DFT results

| Compound | Space group | System | Theory | Remark | Result |
|---|---|---|---|---|---|
| α-quartz SiO2 | P3221 | Se on O's site, charge +1, spin 1/2, about C1 symmetry, nucleus: O with 2 Si at 1.58 to 1.62 Å, 3.12 Å from the atom with the most spin | r²SCAN on HSE06 geometries | in a test radical the isotropic part was over 25% off the all-electron value | ¹⁷O Fermi contact term -3.21 MHz; anisotropic part b of the ¹⁷O hyperfine interaction (A∥ = a_iso + 2b) -4.90 MHz |
| baddeleyite-type HfO₂ | - | complex formed by a Sn-for-Hf substitution and an O vacancy, charge +1, spin 1/2, on the O site with 3 Hf at a mean 2.08 Å, about C1 symmetry, nucleus: O with 3 Hf at 2.06 to 2.09 Å, 3.54 Å from the atom with the most spin | HSE06 hybrid DFT | this charge is never the stable one | ¹⁷O Fermi contact term -7.37 MHz; anisotropic part b of the ¹⁷O hyperfine interaction (A∥ = a_iso + 2b) -2.16 MHz; integrated spin magnetization in the atom's Voronoi volume 0.029 electrons; PAW-sphere s spin population of the atom 0.001 electrons; local p-channel spin population (PAW-sphere projection) 0.010 electrons |
| sapphire (Al₂O₃) | - | Al interstitial, charge +2, spin 1/2, about C3 symmetry, nucleus: O with 4 Al at 1.77 to 2.11 Å, 1.77 Å from the atom with the most spin, mean of 3 alike | PBEsol on HSE06 geometries | this charge is never the stable one | ¹⁷O Fermi contact term -21.4 MHz; anisotropic part b of the ¹⁷O hyperfine interaction (A∥ = a_iso + 2b) -2.32 MHz; electric quadrupole interaction constant eQV_zz/h of O-17 2.63 MHz; integrated spin magnetization in the atom's Voronoi volume 0.014 electrons |
| beta-Ga₂O₃ | C2/m | As-for-O substitution, charge +2, spin 1/2, on the O site with 3 Ga at a mean 1.91 Å, about C1 symmetry, nucleus: O with 3 Ga at 1.86 to 1.96 Å, 2.66 Å from the atom with the most spin | r²SCAN on HSE06 geometries | this charge is never the stable one; in a test radical the isotropic part was over 25% off the all-electron value | ¹⁷O Fermi contact term -44.8 MHz; anisotropic part b of the ¹⁷O hyperfine interaction (A∥ = a_iso + 2b) -12.7 MHz |
| rutile GeO₂ | P4₂/mnm | complex formed by a N-for-O substitution and H at an interstitial site, charge +1, spin 1/2, about Cs symmetry, nucleus: O with 3 Ge at 1.89 to 1.91 Å, 2.66 Å from the atom with the most spin, mean of 2 alike | PBEsol on HSE06 geometries | - | ¹⁷O Fermi contact term -4.98 MHz; anisotropic part b of the ¹⁷O hyperfine interaction (A∥ = a_iso + 2b) -5.06 MHz; electric quadrupole interaction constant eQV_zz/h of O-17 7.52 MHz; integrated spin magnetization in the atom's Voronoi volume 0.028 electrons |
| B4 ZnO | - | complex formed by an In-for-Zn substitution and a Zn vacancy, charge +1, spin 1, about Cs symmetry, nucleus: O with 3 Zn at 1.91 to 1.94 Å, 3.56 Å from the atom with the most spin | DD-PBE0 on HSE06 geometries | - | ¹⁷O Fermi contact term -2.21 MHz; anisotropic part b of the ¹⁷O hyperfine interaction (A∥ = a_iso + 2b) -2.06 MHz; electric quadrupole interaction constant eQV_zz/h of O-17 3.20 MHz; integrated spin magnetization in the atom's Voronoi volume 0.025 electrons |
| ordered Hf₀.₅Zr₀.₅O₂ | Pc | La-for-Zr substitution, polar orthorhombic phase, Hf and Zr in alternate (001) planes, charge +1, spin 1, about C1 symmetry, nucleus: O with 1 O at 2.08 Å, 1 Hf at 2.09 Å, 1 Zr at 2.13 Å and 1 La at 2.31 Å, 5.24 Å from the atom with the most spin | DD-PBE0 on HSE06 geometries | a lower, rearranged state exists; the defect's images may have set the spin's place | ¹⁷O Fermi contact term -27.3 MHz; anisotropic part b of the ¹⁷O hyperfine interaction (A∥ = a_iso + 2b) -42.9 MHz; electric quadrupole interaction constant eQV_zz/h of O-17 -8.82 MHz; integrated spin magnetization in the atom's Voronoi volume 0.523 electrons |
| bixbyite In2O3 | Ia-3 | Cu on In's site, charge -1, spin 1/2, on the In site with 6 O at a mean 2.19 Å, about C2 symmetry, nucleus: O with 1 Cu at 1.99 Å and 3 In at 2.18 to 2.21 Å, 1.99 Å from the atom with the most spin, mean of 2 alike | r²SCAN on HSE06 geometries | in a test radical the isotropic part was over 25% off the all-electron value | ¹⁷O Fermi contact term -49.4 MHz; anisotropic part b of the ¹⁷O hyperfine interaction (A∥ = a_iso + 2b) -14.9 MHz |